When a surface O atom (bonded to H and 2 La; 0.2 Å above the adsorbate-free surface's top heavy atom) beside reacted XeF2 (split into Xe (with no bond to the surface) and 2 × F (on La)) on hydroxylated h-La2O3(0001) with 10.0 OH nm⁻² (coverage 0.83 per nm²) is calculated with r2SCAN on r2SCAN+rVV10 geometries (remark: one of several forms of this termination; the surface is metastable, as it has a lower form; other products may be lower), the Bader charge of O (ground state) is -1.37 e.
When a surface O atom (bonded to 3 Al, and to Zn of the adsorbate; 2.7 Å below the adsorbate-free surface's top heavy atom; one of 2 alike) beside the adsorbed product of the step O-H* + ZnEt2 → O-ZnEt* + C2H6 on chlorinated α-Al2O3(0001), with 5.1 terminal Cl and 5.1 bridging OH per nm² (coverage 0.73 per nm²) is calculated with r2SCAN on r2SCAN+rVV10 geometries (remark: the product may have lower forms), the Bader charge of O (ground state) is -1.62 e, the Bader charge of O (with the core hole, counting its charge) is -0.95 e and the range of the initial-state O 1s shifts over the like atoms (highest less lowest) is 0.11 eV.
When the Zr-Cu pair (Zr_Si–Cu_i) in α-quartz silica (#154) (charge +1) is calculated with r²SCAN, the Bader charge of O (mean over 2 atoms 1.5 Å from the defect's centre) is -1.45 e, the Bader charge of O (mean over 2 atoms 2.9 Å from the defect's centre) is -1.44 e, the Bader charge of Si (mean over 2 atoms 2.9 Å from the defect's centre) is 3.25 e, the Bader charge of O (mean over 2 atoms 3.3 Å from the defect's centre) is -1.61 e, the Bader charge of O (mean over 2 atoms 3.7 Å from the defect's centre) is -1.63 e and the Bader charge of Si (mean over 2 atoms 3.8 Å from the defect's centre) is 3.25 e.
We ran r²SCAN on Zr-site Tc (TcZr) in monoclinic zirconium dioxide (#14) (charge +3, atom: O with 1 Tc at 1.79 Å and 2 Zr at 2.31 to 2.36 Å, 1.8 Å from the defect) and found that its Bader charge of O (ground state) is -0.95 e and its change in the Bader charge of O (from the perfect crystal) is 0.35 e.
We ran r²SCAN on the Nb-vacancy pair (NbHf–VO) in monoclinic hafnia (charge +1, on the O site with 4 Hf at 2.14 to 2.25 Å, atom: O with 1 Nb at 1.93 Å and 2 Hf at 2.13 to 2.19 Å, 1.9 Å from the defect) (remark: the vacancy's electrons may be shared out unevenly) and found that its Bader charge of O (ground state) is -1.23 e and its change in the Bader charge of O (from the perfect crystal) is 0.06 e.
When an extra O atom in amorphous Ni55W45 (in one cell, at the highest saddle of the easiest endless path, with nearby atoms Ni 1.85, W 2.01, W 2.10, W 2.25 Å away) is calculated with r²SCAN (remark: a learned potential made the glass), the Bader charge of O is -1.21 e, the rough partial volume of O is 6.9 Å³ and the largest displacement of a host atom (one of W) is 0.50 Å.
When an O atom (bonded to C; O-C 1.18 Å; one of 4 alike) of intact adsorbed dicobalt hexacarbonyl tert-butylacetylene on adsorbate-free Rh(111) (coverage 1.01 per nm²) is calculated with r2SCAN on r2SCAN+rVV10 geometries (remark: partly dissociated, with a bond stretched by over 18%; at best metastable, as a reacted form is lower), the Bader charge of O (ground state) is -1.15 e, the Bader charge of O (with the core hole, counting its charge) is -0.75 e, the adsorbate's gain of Bader electrons with the core hole (which overstates the charge transfer) is 0.90 and the range of the initial-state O 1s shifts over the like atoms (highest less lowest) is 0.19 eV.
We ran r2SCAN on r2SCAN+rVV10 geometries on a surface O atom (bonded to 2 Zn, and to Zn of the adsorbate; 0.2 Å above the adsorbate-free surface's top heavy atom) beside the adsorbed product of the step O-ZnMe* + H2O → O-Zn(OH)* + CH4 (earlier: ZnMe2 binds at O-H and loses Me as CH4) on ZnO(0001) (wurtzite, hydroxylated, 5.6 bridging OH/nm²) (coverage 0.92 per nm²) (remark: the slab has an unscreened polarization field; the product may have lower forms) and found that its Bader charge of O (ground state) is -1.21 e and its Bader charge of O (with the core hole, counting its charge) is -0.77 e.
When the Al-Na pair (AlMg–NaMg) in magnesium oxide (#225) (charge 0) is calculated with r²SCAN, the Bader charge of O (mean over 2 atoms 1.5 Å from the defect's centre) is -1.67 e, the Bader charge of O (mean over 2 atoms 2.5 Å from the defect's centre) is -1.69 e, the Bader charge of O (mean over 2 atoms 2.7 Å from the defect's centre) is -1.65 e, the Bader charge of O (mean over 2 atoms 3.2 Å from the defect's centre) is -1.69 e, the Bader charge of O (mean over 2 atoms 3.4 Å from the defect's centre) is -1.65 e and the Bader charge of Mg (mean over 3 atoms 3.9 Å from the defect's centre) is 1.67 e.
We ran r²SCAN on the Al-Y pair (AlZr–YHf) in HZO (#7) (polar orthorhombic phase, Hf and Zr in alternate (001) planes, charge 0) and found that its Bader charge of O (one atom 4.0 Å from the defect's centre) is -1.35 e and its Bader charge of Hf (one atom 4.5 Å from the defect's centre) is 2.65 e.
When a surface O atom (bonded to 2 Ga, and to Al of the adsorbate; 0.4 Å above the adsorbate-free surface's top heavy atom) beside reacted AlMe2Cl (split into CH3AlCl (on Ga and O) and CH3 (on Ga)) on adsorbate-free β-Ga2O3(010) (coverage 0.73 per nm²) is calculated with r2SCAN on r2SCAN+rVV10 geometries (remark: the surface is metastable, as it has a lower form; other products may be lower), the Bader charge of O (ground state) is -1.40 e and the Bader charge of O (with the core hole, counting its charge) is -0.85 e.
When the B-B pair (BBe–BBe) in bromellite (beryllium oxide) (charge 0) is calculated with r²SCAN, the Bader charge of O (one atom 1.7 Å from the defect's centre) is -1.66 e, the Bader charge of O (mean over 2 atoms 1.9 Å from the defect's centre) is -1.69 e, the Bader charge of O (mean over 2 atoms 2.1 Å from the defect's centre) is -1.68 e, the Bader charge of Be (one atom 2.2 Å from the defect's centre) is 1.72 e, the Bader charge of Be (one atom 2.3 Å from the defect's centre) is 1.72 e and the Bader charge of O (one atom 2.3 Å from the defect's centre) is -1.67 e.
When a surface O atom (bonded to 2 Ti, and to Si of the adsorbate; 0.1 Å above the adsorbate-free surface's top heavy atom) beside the adsorbed product of the step SiH3(NiPr2) → SiH3* + NiPr2* on clean rutile-TiO2(110) slab (coverage 0.87 per nm²) is calculated with r2SCAN on r2SCAN+rVV10 geometries (remark: the product may have lower forms), the Bader charge of O (ground state) is -1.47 e and the Bader charge of O (with the core hole, counting its charge) is -0.88 e.
We ran r2SCAN on r2SCAN+rVV10 geometries on an O atom (bonded to C and Si, and to Ti of the surface; O-C 1.41 Å, O-Si 1.83 Å, O-surface Ti 2.07 Å; one of 2 alike) of intact adsorbed Si(nPr)(OMe)3 on clean TiN(100) (coverage 0.56 per nm²) and found that its Bader charge of O (ground state) is -1.35 e and its range of the initial-state O 1s shifts over the like atoms (highest less lowest) is 0.10 eV.
When a surface O atom (bonded to 3 Y, and to Mo of the adsorbate; 0.8 Å below the adsorbate-free surface's top heavy atom) beside reacted MoO2Cl2 (split into ClMoO2 (on O and Y) and Cl (on Y)) on hydroxylated (111) surface of bixbyite-type Y2O3 with a bridging OH coverage of 3.1 nm⁻² (coverage 0.52 per nm²) is calculated with r2SCAN on r2SCAN+rVV10 geometries (remark: other products may be lower), the Bader charge of O (ground state) is -1.27 e and the Bader charge of O (with the core hole, counting its charge) is -0.80 e.